Calculated properties

Crystal & Space group & Method & Result \\
\hline
PtSnSe & Pca2₁ & r2SCAN, averaged at 300 K & avg. m_h* 0.38 m_0 \\
BaSrIn4P4 & P-3m1 & r2SCAN, averaged at 300 K & avg. m_h* 0.17 m_0 \\
AlGeSe & R3̄m & a calculation of effective masses (r2SCAN on HSE06+D3's structure, without spin-orbit coupling) & avg. m_h* 0.41 m_0; m*_DOS,e 1.69 m_0; smallest principal value of the conduction-band effective mass tensor 0.48 m_0; heaviest principal electron mass 0.64 m_0; energy separation to the next conduction band at the CBM 0.37 eV; DOS effective mass m_d* for holes 1.63 m_0 \\
LiBiS₂ & Fd3̄m & r2SCAN+D4, averaged at 300 K & avg. m_h* 1.49 m_0 \\